First-principles data

Compound  Case  Method  Remark  Segregation energy from its most stable form, which pushes one Co off its site into an interstice, in bulk CoSi2 (negative if bound) (most stable site) [eV]
interstitial C atom at the commensurate interface between the Si-terminated (111) surfaces of CoSi2 and 3C-SiC  one solute per 1.10 nm² of interface, lattice-matched at 9:13 surface cells with a 13.9° twist, mismatch strain of 1.5% and 1.5% taken up by SiC  r2SCAN  not checked against measurements; an idealized interface, with no sites tried inside the SiC; it's nearly two separate defects in one place  -2.00
interstitial N at the coincidence interface of Si-terminated CoSi2(111) with bcc Ta(110)  one impurity atom per 1.22 nm², near-coincidence match of 5:8 surface cells, in-plane rotation 24.7°, misfit accommodated by straining the tantalum 0.5% and -1.5%  r2SCAN  not checked against measurements; an idealized interface, with no sites tried inside the Ta  -3.53